α-quartz silica in No. 154, substitutional P impurity at the O site (PO), charge-state-specific ground-state geometry by HSE06 (remark: the spin is unsure; the supercell may bias an open shell's anisotropy; not checked against measurements) → minimum principal component of the elastic dipole tensor, charge state +1, Fermi level at the valence band maximum (positive for expansion) -1.8 eV, elastic dipole tensor, middle principal component, q = +1, E_F at VBM, positive if the defect expands the lattice 2.9 eV, largest eigenvalue of the defect force-dipole tensor at charge +1, with the Fermi level at the valence band edge (positive when the defect expands the lattice) 11.8 eV
α-alumina, substitutional Mn impurity at the Al site (MnAl), charge-state-specific ground-state geometry by HSE06 (remark: the supercell may bias an open shell's anisotropy; not checked against measurements) → minimum principal component of the elastic dipole tensor, charge state -1, Fermi level at the valence band maximum (positive for expansion) 5.8 eV, elastic dipole tensor, middle principal component, q = -1, E_F at VBM, positive if the defect expands the lattice 17.3 eV, largest eigenvalue of the defect force-dipole tensor at charge -1, with the Fermi level at the valence band edge (positive when the defect expands the lattice) 17.3 eV
3C-SiC in F-43m, B on C's site next to a vacancy of C, in its lowest form at each charge by HSE06 (remark: not checked against measurements) → minimum principal component of the elastic dipole tensor, charge state -1, Fermi level at the valence band maximum (positive for expansion) -6.1 eV, elastic dipole tensor, middle principal component, q = -1, E_F at VBM, positive if the defect expands the lattice -3.8 eV, largest eigenvalue of the defect force-dipole tensor at charge -1, with the Fermi level at the valence band edge (positive when the defect expands the lattice) 20.7 eV
L12 Al3Sc in Pm-3m, Ni on Sc's site by PBEsol (remark: not checked against measurements) → lowest eigenvalue of the elastic dipole tensor (positive for lattice expansion) -4.2 eV, median of the three elastic dipole tensor eigenvalues (positive when the crystal tends to expand) -4.2 eV, largest principal value of the elastic dipole tensor (positive for lattice expansion) 0.5 eV
beta-Si3N4 in P63/m, interstitial H next to interstitial H, in its lowest form at each charge by r2SCAN (remark: the pair may not be bound; not checked against measurements) → minimum principal component of the elastic dipole tensor, charge state -2, Fermi level at the valence band maximum (positive for expansion) 5.9 eV, elastic dipole tensor, middle principal component, q = -2, E_F at VBM, positive if the defect expands the lattice 13.8 eV, largest eigenvalue of the defect force-dipole tensor at charge -2, with the Fermi level at the valence band edge (positive when the defect expands the lattice) 19.1 eV
wurtzite aluminum nitride in No. 186, B–vacancy defect pair (BAl–VAl), in the lowest-lying minimum on its diffusion path by PBEsol (remark: a rival form or path lies close; not checked against measurements) → minimum principal component of the elastic dipole tensor, charge state -3, Fermi level at the valence band maximum (positive for expansion) -27.7 eV, elastic dipole tensor, middle principal component, q = -3, E_F at VBM, positive if the defect expands the lattice 6.0 eV, largest eigenvalue of the defect force-dipole tensor at charge -3, with the Fermi level at the valence band edge (positive when the defect expands the lattice) 11.9 eV
wurtzite ZnO in P63mc, interstitial F, in the lowest form on its migration path by r2SCAN (remark: a rival form or path lies close; not checked against measurements) → minimum principal component of the elastic dipole tensor, charge state -1, Fermi level at the valence band maximum (positive for expansion) 5.1 eV, elastic dipole tensor, middle principal component, q = -1, E_F at VBM, positive if the defect expands the lattice 5.2 eV, largest eigenvalue of the defect force-dipole tensor at charge -1, with the Fermi level at the valence band edge (positive when the defect expands the lattice) 5.2 eV
wurtzite GaN in P63mc, interstitial Al, in the lowest form on its migration path by r2SCAN (remark: a rival form or path lies close; not checked against measurements) → minimum principal component of the elastic dipole tensor, charge state +1, Fermi level at the valence band maximum (positive for expansion) 11.9 eV, elastic dipole tensor, middle principal component, q = +1, E_F at VBM, positive if the defect expands the lattice 18.7 eV, largest eigenvalue of the defect force-dipole tensor at charge +1, with the Fermi level at the valence band edge (positive when the defect expands the lattice) 35.2 eV